{"compound": "aqueous-phase scission of the zirconium–oxygen bond in Zr(OH)3-OZr(OH)3 (a molecular model for ZrO2) by the HF2⁻ ion", "system": "3 extra explicit H2O, [etchant] = 1 M, incoming ligand coordinates to the metal first", "method": "ωB97M-V/SMD//B3LYP-D4", "remark": "this method missed its lab check; includes the metal's uptake of water; the metal may hold too few waters; forms with a further bridge, which can be much lower, were left out", "electronic energy of the reactant complex relative to the isolated reactants [kJ/mol]": -124.2, "electronic energy ΔE of the first TS (formation of the zirconium-fluorine bond) with the isolated reactants as zero [kJ/mol]": -112.6, "ΔE_el(INT1, bond intact, new non-aqua ligand on the metal) vs. separated reactants [kJ/mol]": -179.8, "second-transition-state electronic energy ΔE measured from the isolated reactants (Zr–F bond making) [kJ/mol]": -136.9, "relative electronic energy of intermediate 2 with the bond uncleaved and a new ligand other than water at the metal center (separated reactants = 0) [kJ/mol]": -219.3, "electronic energy of TS3 (2 H transfers) relative to the separated reactants [kJ/mol]": -159.5}
{"compound": "aqueous-phase reaction of HF, aided by H3O⁺, with the silicon nitride model compound Si(NHSiH3)3-NH2 to break the Si–N bond", "system": "explicit solvation by 3 extra waters, 1 molar etchant in preassociated form, associative channel", "method": "ωB97M-V/SMD//B3LYP-D4", "remark": "this method missed its lab check", "electronic energy of the reactant complex relative to the isolated reactants [kJ/mol]": -97.3, "electronic energy of the first saddle point (Si–F bond making with 2 H transfers) relative to the separated-reactant asymptote [kJ/mol]": -85.9, "electronic energy change from the separated reactants to the first intermediate (adduct) [kJ/mol]": -139.5, "relative electronic energy of TS2 (H transfer, separated reactants as zero) [kJ/mol]": -132.1, "electronic energy of the addition intermediate Int2 relative to the separated-reactant asymptote [kJ/mol]": -164.4, "electronic energy of the silicon–nitrogen bond cleavage transition state (TS3) referenced to the infinitely separated reactants [kJ/mol]": -103.7}
{"compound": "Al–N scission by 2 HF(aq) in the Al(OH)2(H2O)-NHAl(OH)2(H2O) cluster representing AlN", "system": "1 M pre-complexed etchant, +3 explicit H2O, new metal-ligand bond forms first", "method": "ωB97M-V/SMD//B3LYP-D4", "remark": "this method missed its lab check; includes the metal's uptake of water; the metal may hold too few waters; forms with a further bridge, which can be much lower, were left out", "electronic energy of the reactant complex relative to the isolated reactants [kJ/mol]": -92.7, "ΔE_elec of TS1 (Al–F formation, H transfer) vs. separated reactants [kJ/mol]": -78.6, "ΔE_el(INT1, bond intact, new non-aqua ligand on the metal) vs. separated reactants [kJ/mol]": -150.1, "second-transition-state electronic energy ΔE measured from the isolated reactants (Al–F bond making) [kJ/mol]": -109.3, "relative electronic energy of intermediate 2 with the bond uncleaved and a new ligand other than water at the metal center (separated reactants = 0) [kJ/mol]": -202.3, "electronic energy of the product complex relative to the isolated reactants [kJ/mol]": -212.7}
{"compound": "aqueous cleavage of the Si-O bond of Si(OH)3-OAl(OH)3⁻ (a cluster model of a silicate of Al) by F⁻", "system": "explicit solvation by 3 further H2O, 1 mol dm⁻³ etchant, by an associative mechanism", "method": "ωB97M-V/SMD//B3LYP-D4", "remark": "this method missed its lab check; continuum solvation is poor at so high a charge; includes the metal's uptake of water; the metal may hold too few waters; forms with a further bridge, which can be much lower, were left out", "electronic energy of the reactant complex relative to the isolated reactants [kJ/mol]": -69.2, "electronic energy ΔE of the first TS (formation of the silicon-fluorine bond) with the isolated reactants as zero [kJ/mol]": -30.7, "ΔE_elec of the intermediate (adduct) vs. separated reactants [kJ/mol]": -34.7, "electronic energy at the second saddle point (breaking Si···O bond, 2 transfers of H) with the separated reactants taken as zero [kJ/mol]": 15.0, "electronic energy of the product complex relative to the isolated reactants [kJ/mol]": -34.0}
{"compound": "the aqueous oxidation of the Ga-P bond of Ga(OH)2(H2O)-PH2 (a cluster model of GaP) by H2O2", "system": "3 further explicit waters, etchant at 1 mol/L, multistep oxidation", "method": "ωB97M-V/SMD//B3LYP-D4", "remark": "this method missed its lab check; includes the metal's uptake of water; the metal may hold too few waters", "electronic energy of the reactant complex relative to the isolated reactants [kJ/mol]": -73.7, "electronic energy of the first intermediate relative to the separated reactants (with the bond whole and no new group other than water on the metal after the oxidant has split) [kJ/mol]": -383.3, "second-transition-state electronic energy ΔE measured from the isolated reactants (Ga–O bond making) [kJ/mol]": -370.1, "electronic energy of the second intermediate relative to the separated reactants (with the bond whole and a new group other than water on the metal after the oxidant has split) [kJ/mol]": -385.1, "electronic energy of the gallium–phosphorus bond cleavage transition state (TS3) referenced to the infinitely separated reactants [kJ/mol]": -380.8, "electronic energy of the product complex relative to the isolated reactants [kJ/mol]": -404.8}
{"compound": "aqueous-phase scission of the germanium–silicon bond in Ge(OH)3-SiH3 (a molecular model for SiGe) by the OH⁻ ion", "system": "explicit solvation by 3 further H2O, 1 mol dm⁻³ etchant, by an associative mechanism", "method": "ωB97M-V/SMD//B3LYP-D4", "remark": "this method missed its lab check", "electronic energy of the reactant complex relative to the isolated reactants [kJ/mol]": -72.3, "electronic energy ΔE of the first TS (formation of the germanium-oxygen bond) with the isolated reactants as zero [kJ/mol]": -43.1, "electronic energy change from the separated reactants to the first intermediate (adduct) [kJ/mol]": -72.9, "TS2 electronic energy (Ge-Si bond breaks, vs. free reactants) [kJ/mol]": 9.7, "electronic energy of the post-cleavage intermediate Int2 (new ligand on the central atom) relative to the separated-reactant asymptote [kJ/mol]": 3.5, "ΔE(TS3, H transfer) relative to isolated reactants [kJ/mol]": 19.0}
{"compound": "SiGe oxide etching by acid hydrolysis with H3O⁺(aq) (cluster Ge(OH)3-OSiH3, Ge-O bond broken)", "system": "explicit solvation by 3 further H2O, 1 mol dm⁻³ etchant, by an associative mechanism", "method": "ωB97M-V/SMD//B3LYP-D4", "remark": "this method missed its lab check; probably too high, as the hydronium must stay beside the bond", "electronic energy of the reactant complex relative to the isolated reactants [kJ/mol]": -40.4, "electronic energy ΔE of the first TS (formation of the germanium-oxygen bond) with the isolated reactants as zero [kJ/mol]": -28.2, "electronic energy change from the separated reactants to the first intermediate (adduct) [kJ/mol]": -39.1, "relative electronic energy of TS2 (H transfer, separated reactants as zero) [kJ/mol]": -16.5, "electronic energy of the addition intermediate Int2 relative to the separated-reactant asymptote [kJ/mol]": -22.1, "E_el(TS3, Ge–O breaking and H transfer) − E_el(separated reactants) [kJ/mol]": -4.6}
{"compound": "H3O⁺-promoted P–O hydrolysis of the PSG cluster model PO(OH)2-OPO(OH)2 in water", "system": "explicit solvation by 3 further H2O, 1 mol dm⁻³ etchant, by an associative mechanism", "method": "ωB97M-V/SMD//B3LYP-D4", "remark": "this method missed its lab check; probably too high, as the hydronium must stay beside the bond", "electronic energy of the reactant complex relative to the isolated reactants [kJ/mol]": -76.9, "ΔE_elec of TS1 (P–O formation, H transfer) vs. separated reactants [kJ/mol]": 8.9, "ΔE_elec of the intermediate (adduct) vs. separated reactants [kJ/mol]": -2.8, "electronic energy at the second saddle point (breaking P···O bond, 3 transfers of H) with the separated reactants taken as zero [kJ/mol]": 19.3, "electronic energy of the product complex relative to the isolated reactants [kJ/mol]": -93.8}
{"compound": "the aqueous cleavage of the Ge-N bond of Ge(OH)3-NHGeH3 (a cluster model of germanium oxynitride) by acid hydrolysis with H3O⁺", "system": "3 further explicit waters, etchant at 1 mol/L, associative path", "method": "ωB97M-V/SMD//B3LYP-D4", "remark": "this method missed its lab check", "electronic energy of the reactant complex relative to the isolated reactants [kJ/mol]": -87.5, "electronic energy ΔE of the first TS (formation of the germanium-oxygen bond) with the isolated reactants as zero [kJ/mol]": -79.0, "electronic energy change from the separated reactants to the first intermediate (adduct) [kJ/mol]": -99.9, "relative electronic energy of TS2 (H transfer, separated reactants as zero) [kJ/mol]": -80.5, "electronic energy of the addition intermediate Int2 relative to the separated-reactant asymptote [kJ/mol]": -83.0, "electronic energy of the third transition state relative to the separated reactants (Ge-N breaks and 2 H transfers) [kJ/mol]": -47.4}
{"compound": "cleavage of the Si–Si bond in the Si cluster model Si(SiH3)F2-SiH3 by H3PO4 in water", "system": "explicit solvation by 3 further H2O, 1 mol dm⁻³ etchant, by an associative mechanism", "method": "ωB97M-V/SMD//B3LYP-D4", "remark": "this method missed its lab check", "electronic energy of the reactant complex relative to the isolated reactants [kJ/mol]": -43.4, "ΔE_elec of the intermediate (adduct) vs. separated reactants [kJ/mol]": -43.9, "electronic energy of the second transition state relative to the separated reactants (Si-Si breaks and 2 H transfers) [kJ/mol]": 36.6, "electronic energy of the product complex relative to the isolated reactants [kJ/mol]": -143.3}
{"compound": "aqueous cleavage of the Si-B bond of SiH2(OH)-BH3⁻ (a cluster model of boron-doped silicon) by HF", "system": "with 3 extra water molecules treated explicitly, 1 mol L⁻¹ etchant, direct pathway involving no adduct", "method": "ωB97M-V/SMD//B3LYP-D4", "remark": "this method missed its lab check", "electronic energy of the reactant complex relative to the isolated reactants [kJ/mol]": -33.0, "electronic energy of the first transition state relative to the separated reactants (H transfer) [kJ/mol]": 31.7, "electronic energy of the intermediate relative to the separated reactants (with the bond whole) [kJ/mol]": -36.0, "electronic energy of the product complex relative to the isolated reactants [kJ/mol]": -140.8}
{"compound": "the aqueous cleavage of the Si-O bond of Si(OH)2-O in the ring Si(OH)2O(SiH2O)2 (a cluster model of strained SiO2) by OH⁻", "system": "3 further explicit waters, etchant at 1 mol/L, associative path", "method": "ωB97M-V/SMD//B3LYP-D4", "remark": "this method missed its lab check", "electronic energy of the reactant complex relative to the isolated reactants [kJ/mol]": -93.0, "electronic energy of the first saddle point (Si–O bond making with 2 H transfers) relative to the separated-reactant asymptote [kJ/mol]": -33.6, "ΔE_elec of the intermediate (adduct) vs. separated reactants [kJ/mol]": -82.3, "TS2 electronic energy (Si-O bond breaks, vs. free reactants) [kJ/mol]": -65.7, "electronic energy of the product complex relative to the isolated reactants [kJ/mol]": -101.6}
{"compound": "etch reaction in which HCl in water breaks the Zn-O bond of Zn(OH)(H2O)2-OGa(OH)2(H2O) (a cluster mimicking IGZO, ITO or another oxide of In, Ga, Zn or Sn)", "system": "1 M pre-complexed etchant, +3 explicit H2O, new metal-ligand bond forms first", "method": "ωB97M-V/SMD//B3LYP-D4", "remark": "this method missed its lab check; includes the metal's uptake of water; the metal may hold too few waters; forms with a further bridge, which can be much lower, were left out", "electronic energy of the reactant complex relative to the isolated reactants [kJ/mol]": -135.2, "electronic energy ΔE of the first TS (formation of the zinc-chlorine bond) with the isolated reactants as zero [kJ/mol]": -119.0, "reaction intermediate electronic energy (bond not yet cleaved, incoming non-water group coordinated to the metal, zero at infinitely separated reactants) [kJ/mol]": -149.2, "TS2 electronic energy (Zn-O bond breaks, vs. free reactants) [kJ/mol]": -132.8, "electronic energy of the product complex relative to the isolated reactants [kJ/mol]": -144.0}
{"compound": "Ge-Sn bond oxidation in an aqueous medium with H2O2 as the oxidizing agent (GeSn represented by a GeH3-SnH3 cluster)", "system": "oxidation in a single elementary step, 1 molar etchant, 3 more waters included explicitly", "method": "ωB97M-V/SMD//B3LYP-D4", "remark": "this method missed its lab check", "electronic energy of the reactant complex relative to the isolated reactants [kJ/mol]": -20.5, "electronic energy of the transition state relative to the separated reactants (Ge-O forms, Sn-O forms, Ge-Sn breaks and O-O breaks) [kJ/mol]": 108.6, "electronic energy of the product complex relative to the isolated reactants [kJ/mol]": -365.4}
{"compound": "aqueous cleavage of the Si-Si bond of SiH2(OH)-SiH2BH3⁻ (a cluster model of boron-doped silicon) by HF2⁻", "system": "explicit solvation by 3 further H2O, 1 mol dm⁻³ etchant, by an associative mechanism", "method": "ωB97M-V/SMD//B3LYP-D4", "remark": "this method missed its lab check; continuum solvation is poor at so high a charge", "electronic energy of the reactant complex relative to the isolated reactants [kJ/mol]": -38.0, "ΔE_elec of the intermediate (adduct) vs. separated reactants [kJ/mol]": -9.0, "electronic energy of the second transition state relative to the separated reactants (Si-Si breaks and 2 H transfers) [kJ/mol]": 72.1, "electronic energy of the product complex relative to the isolated reactants [kJ/mol]": -170.2}
{"compound": "SiH2F-H oxidation at the Si-H bond (oxidant: HO2⁻, solvent: water)", "system": "3 extra explicit H2O, [etchant] = 1 M, multistep oxidation pathway", "method": "ωB97M-V/SMD//B3LYP-D4", "remark": "this method missed its lab check", "electronic energy of the reactant complex relative to the isolated reactants [kJ/mol]": -15.2, "electronic energy ΔE of the first TS (formation of the silicon-oxygen bond) with the isolated reactants as zero [kJ/mol]": -22.9, "ΔE_elec of the intermediate (adduct) vs. separated reactants [kJ/mol]": -91.8, "electronic energy of the product complex relative to the isolated reactants [kJ/mol]": -519.5}
{"compound": "attack by H3PO4(aq) on the SiON model cluster Si(NHSiH3)(OSiH3)(OH)-OSiH3 with rupture of the Si–O bond", "system": "explicit solvation by 3 further H2O, 1 mol dm⁻³ etchant, by an associative mechanism", "method": "ωB97M-V/SMD//B3LYP-D4", "remark": "this method missed its lab check", "electronic energy of the reactant complex relative to the isolated reactants [kJ/mol]": -33.3, "electronic energy change from the separated reactants to the first intermediate (adduct) [kJ/mol]": -76.2, "electronic energy of the second transition state (2 hydrogen transfers) with respect to the isolated reactants [kJ/mol]": -27.0, "electronic energy of the addition intermediate Int2 relative to the separated-reactant asymptote [kJ/mol]": -28.7, "electronic energy of the silicon–oxygen bond cleavage transition state (TS3) referenced to the infinitely separated reactants [kJ/mol]": -21.5, "electronic energy of the product complex relative to the isolated reactants [kJ/mol]": -43.7}
{"compound": "aqueous cleavage of the Si-O bond of SiF2-O in the ring SiF2O(SiH2O)4 (a cluster model of SiO2) by water (helped by H3PO4)", "system": "explicit solvation by 3 further H2O, 1 mol dm⁻³ etchant, by an associative mechanism", "method": "ωB97M-V/SMD//B3LYP-D4", "remark": "this method missed its lab check", "electronic energy of the reactant complex relative to the isolated reactants [kJ/mol]": -43.1, "ΔE_elec of TS1 (Si–O formation, H transfer) vs. separated reactants [kJ/mol]": -15.1, "electronic energy change from the separated reactants to the first intermediate (adduct) [kJ/mol]": -28.4, "relative electronic energy of TS2 (H transfer, separated reactants as zero) [kJ/mol]": -17.9, "electronic energy of the addition intermediate Int2 relative to the separated-reactant asymptote [kJ/mol]": -21.2, "electronic energy of the silicon–oxygen bond cleavage transition state (TS3) referenced to the infinitely separated reactants [kJ/mol]": -14.9}
{"compound": "aqueous cleavage of the Si-O bond of Si(C2H5)(OH)2-OSiH3 (a cluster model of a low-k film or a silane's monolayer) by F⁻", "system": "explicit solvation by 3 further H2O, 1 mol dm⁻³ etchant, by an associative mechanism", "method": "ωB97M-V/SMD//B3LYP-D4", "remark": "this method missed its lab check", "electronic energy of the reactant complex relative to the isolated reactants [kJ/mol]": -58.8, "electronic energy ΔE of the first TS (formation of the silicon-fluorine bond) with the isolated reactants as zero [kJ/mol]": -23.6, "ΔE_elec of the intermediate (adduct) vs. separated reactants [kJ/mol]": -40.0, "TS2 electronic energy (Si-O bond breaks, vs. free reactants) [kJ/mol]": -15.3, "electronic energy of the product complex relative to the isolated reactants [kJ/mol]": -34.4}
{"compound": "aqueous-phase oxidation of In(OH)2(H2O)-PH2 (a cluster representing InP) at the In-P bond by the HO2⁻ ion", "system": "3 extra explicit H2O, [etchant] = 1 M, multistep oxidation pathway", "method": "ωB97M-V/SMD//B3LYP-D4", "remark": "this method missed its lab check; includes the metal's uptake of water; the metal may hold too few waters", "electronic energy of the reactant complex relative to the isolated reactants [kJ/mol]": -113.5, "electronic energy of the first intermediate relative to the separated reactants (with the bond whole and no new group other than water on the metal after the oxidant has split) [kJ/mol]": -430.6, "second-transition-state electronic energy ΔE measured from the isolated reactants (In–O bond making) [kJ/mol]": -418.9, "electronic energy of the second intermediate relative to the separated reactants (with the bond whole and a new group other than water on the metal after the oxidant has split) [kJ/mol]": -421.2, "electronic energy of TS3 (2 H transfers) relative to the separated reactants [kJ/mol]": -377.0, "electronic energy of the third intermediate relative to the separated reactants (with the bond whole and a new group other than water on the metal after the oxidant has split) [kJ/mol]": -394.5}
{"compound": "the aqueous cleavage of the Si-Si bond of Si(SiH3)2(OH)-SiH3 (a cluster model of silicon) by HCl", "system": "3 further explicit waters, etchant at 1 mol/L, its parts already together, direct path with no adduct", "method": "ωB97M-V/SMD//B3LYP-D4", "remark": "this method missed its lab check", "electronic energy of the reactant complex relative to the isolated reactants [kJ/mol]": -40.3, "electronic energy of the transition state relative to the separated reactants (Si-Cl forms, Si-Si breaks and 2 H transfers) [kJ/mol]": 69.8, "electronic energy of the product complex relative to the isolated reactants [kJ/mol]": -98.6}
{"compound": "the aqueous cleavage of the Si-O bond of Si(OSiH3)2Cl-OSiH3 (a cluster model of SiO2) by H3PO4", "system": "3 further explicit waters, etchant at 1 mol/L, associative path", "method": "ωB97M-V/SMD//B3LYP-D4", "remark": "this method missed its lab check", "electronic energy of the reactant complex relative to the isolated reactants [kJ/mol]": -42.2, "electronic energy ΔE of the first TS (formation of the silicon-oxygen bond) with the isolated reactants as zero [kJ/mol]": -29.5, "ΔE_elec of the intermediate (adduct) vs. separated reactants [kJ/mol]": -44.2, "relative electronic energy of transition state 2 (Si-O scission and H transfer, separated reactants as zero) [kJ/mol]": 1.3, "electronic energy of the product complex relative to the isolated reactants [kJ/mol]": -27.3}
{"compound": "Sn-O bond breaking by HBr(aq) in SnO2 modeled as a Sn(OH)3-OSn(OH)3 cluster", "system": "1 M pre-complexed etchant, +3 explicit H2O, new metal-ligand bond forms first", "method": "ωB97M-V/SMD//B3LYP-D4", "remark": "this method missed its lab check; includes the metal's uptake of water; the metal may hold too few waters; forms with a further bridge, which can be much lower, were left out", "electronic energy of the reactant complex relative to the isolated reactants [kJ/mol]": -167.0, "ΔE_elec of TS1 (Sn–Br formation, H transfer) vs. separated reactants [kJ/mol]": -153.8, "reaction intermediate electronic energy (bond not yet cleaved, incoming non-water group coordinated to the metal, zero at infinitely separated reactants) [kJ/mol]": -197.2, "TS2 electronic energy (Sn-O bond breaks, vs. free reactants) [kJ/mol]": -154.8, "electronic energy of the product complex relative to the isolated reactants [kJ/mol]": -156.8}
{"compound": "In–O bond-breaking reaction between the In silicate model cluster [In(OH)3-OSi(OH)3]⁻ and OH⁻ in aqueous medium", "system": "explicit solvation by 3 extra waters, 1 molar etchant, hydrolytic mechanism", "method": "ωB97M-V/SMD//B3LYP-D4", "remark": "this method missed its lab check; continuum solvation is poor at so high a charge; includes the metal's uptake of water; the metal may hold too few waters; forms with a further bridge, which can be much lower, were left out", "electronic energy of the reactant complex relative to the isolated reactants [kJ/mol]": -101.0, "classical barrier height for In–O bond rupture relative to separated reactants [kJ/mol]": -70.2, "electronic energy of the product complex relative to the isolated reactants [kJ/mol]": -81.4}
{"compound": "hydrolytic cleavage in water, aided by H3PO4, of the silicon–fluorine bond of fluorinated SiO2 modeled as a Si(OSiH3)3–F cluster", "system": "explicit solvation by 3 further H2O, 1 mol dm⁻³ etchant, by an associative mechanism", "method": "ωB97M-V/SMD//B3LYP-D4", "remark": "this method missed its lab check", "electronic energy of the reactant complex relative to the isolated reactants [kJ/mol]": -34.7, "electronic energy ΔE of the first TS (formation of the silicon-oxygen bond) with the isolated reactants as zero [kJ/mol]": -13.2, "electronic energy change from the separated reactants to the first intermediate (adduct) [kJ/mol]": -23.3, "relative electronic energy of TS2 (H transfer, separated reactants as zero) [kJ/mol]": -5.3, "E_el(TS3, Si–F breaking and H transfer) − E_el(separated reactants) [kJ/mol]": 3.2, "electronic energy of the product complex relative to the isolated reactants [kJ/mol]": -23.0}
{"compound": "Si-N bond breaking by H3PO4(aq) in SiCN modeled as a Si(NH2)3-N(CH3)2 cluster", "system": "explicit solvation by 3 further H2O, 1 mol dm⁻³ etchant, by an associative mechanism", "method": "ωB97M-V/SMD//B3LYP-D4", "remark": "this method missed its lab check", "electronic energy of the reactant complex relative to the isolated reactants [kJ/mol]": -115.3, "ΔE_elec of TS1 (Si–O formation, H transfer) vs. separated reactants [kJ/mol]": -89.4, "ΔE_elec of the intermediate (adduct) vs. separated reactants [kJ/mol]": -186.3, "TS2 electronic energy (Si-N bond breaks, vs. free reactants) [kJ/mol]": -127.4, "electronic energy of the product complex relative to the isolated reactants [kJ/mol]": -182.1}
{"compound": "Si–O scission in Si(OH)3-OH by H2SO4(aq)", "system": "explicit solvation by 3 extra waters, 1 molar etchant in preassociated form, associative channel", "method": "ωB97M-V/SMD//B3LYP-D4", "remark": "this method missed its lab check", "electronic energy of the reactant complex relative to the isolated reactants [kJ/mol]": -56.6, "electronic energy of the first saddle point (Si–O bond making with 2 H transfers) relative to the separated-reactant asymptote [kJ/mol]": -11.7, "electronic energy change from the separated reactants to the first intermediate (adduct) [kJ/mol]": -35.4, "electronic energy of the addition intermediate Int2 relative to the separated-reactant asymptote [kJ/mol]": -32.9, "TS2 electronic energy (Si-O bond breaks, vs. free reactants) [kJ/mol]": -21.3, "electronic energy of the product complex relative to the isolated reactants [kJ/mol]": -43.7}
{"compound": "etch reaction in which HF in water breaks the Zn-O bond of Zn(OH)(H2O)2-OIn(OH)2(H2O) (a cluster mimicking IGZO, ITO or another oxide of In, Ga, Zn or Sn)", "system": "3 extra explicit H2O, [etchant] = 1 M, incoming ligand coordinates to the metal first", "method": "ωB97M-V/SMD//B3LYP-D4", "remark": "this method missed its lab check; includes the metal's uptake of water; the metal may hold too few waters; forms with a further bridge, which can be much lower, were left out", "electronic energy of the reactant complex relative to the isolated reactants [kJ/mol]": -88.9, "electronic energy ΔE of the first TS (formation of the zinc-fluorine bond) with the isolated reactants as zero [kJ/mol]": -85.3, "reaction intermediate electronic energy (bond not yet cleaved, incoming non-water group coordinated to the metal, zero at infinitely separated reactants) [kJ/mol]": -108.7, "TS2 electronic energy (Zn-O bond breaks, vs. free reactants) [kJ/mol]": -73.4, "electronic energy of the product complex relative to the isolated reactants [kJ/mol]": -87.5}
{"compound": "aqueous-phase scission of the indium–nitrogen bond in In(OH)F(H2O)-NHIn(OH)2(H2O) (a molecular model for InN) by the OH⁻ ion", "system": "explicit solvation by 3 extra waters, 1 molar etchant, hydrolytic mechanism", "method": "ωB97M-V/SMD//B3LYP-D4", "remark": "this method missed its lab check; includes the metal's uptake of water; the metal may hold too few waters; forms with a further bridge, which can be much lower, were left out", "electronic energy of the reactant complex relative to the isolated reactants [kJ/mol]": -149.9, "classical barrier height for In–N bond rupture relative to separated reactants [kJ/mol]": -84.2, "electronic energy of the product complex relative to the isolated reactants [kJ/mol]": -128.6}
{"compound": "aqueous cleavage of the Ge-H bond of GeH(GeH3)2-H (a cluster model of germanium) by HF with acetic acid", "system": "1 M pre-complexed etchant, +3 explicit H2O, direct reaction, no adduct formed", "method": "ωB97M-V/SMD//B3LYP-D4", "remark": "this method missed its lab check", "electronic energy of the reactant complex relative to the isolated reactants [kJ/mol]": -28.4, "electronic energy of the transition state relative to the separated reactants (Ge-F forms, Ge-H breaks and 5 H transfers) [kJ/mol]": 86.5, "electronic energy of the product complex relative to the isolated reactants [kJ/mol]": -25.6}
{"compound": "aqueous-phase scission of the silicon–tin bond in Si(OH)3-SnH3 (a molecular model for SiGeSn) by the HF2⁻ ion", "system": "explicit solvation by 3 further H2O, 1 mol dm⁻³ etchant, by an associative mechanism", "method": "ωB97M-V/SMD//B3LYP-D4", "remark": "this method missed its lab check", "electronic energy of the reactant complex relative to the isolated reactants [kJ/mol]": -62.0, "electronic energy ΔE of the first TS (formation of the silicon-fluorine bond) with the isolated reactants as zero [kJ/mol]": -31.7, "electronic energy change from the separated reactants to the first intermediate (adduct) [kJ/mol]": -47.2, "TS2 electronic energy (Si-Sn bond breaks, vs. free reactants) [kJ/mol]": -43.1, "electronic energy of the post-cleavage intermediate Int2 (new ligand on the central atom) relative to the separated-reactant asymptote [kJ/mol]": -91.8, "ΔE(TS3, H transfer) relative to isolated reactants [kJ/mol]": -70.5}
{"compound": "Zr-N scission by HCl at an oxidized Zr nitride surface (aqueous, cluster model ZrF3-NHZr(OH)3)", "system": "1 M pre-complexed etchant, +3 explicit H2O, new metal-ligand bond forms first", "method": "ωB97M-V/SMD//B3LYP-D4", "remark": "this method missed its lab check; includes the metal's uptake of water; the metal may hold too few waters; forms with a further bridge, which can be much lower, were left out", "electronic energy of the reactant complex relative to the isolated reactants [kJ/mol]": -254.5, "electronic energy ΔE of the first TS (formation of the zirconium-chlorine bond) with the isolated reactants as zero [kJ/mol]": -237.5, "reaction intermediate electronic energy (bond not yet cleaved, incoming non-water group coordinated to the metal, zero at infinitely separated reactants) [kJ/mol]": -279.0, "TS2 electronic energy (Zr-N bond breaks, vs. free reactants) [kJ/mol]": -213.3, "electronic energy of the product complex relative to the isolated reactants [kJ/mol]": -316.5}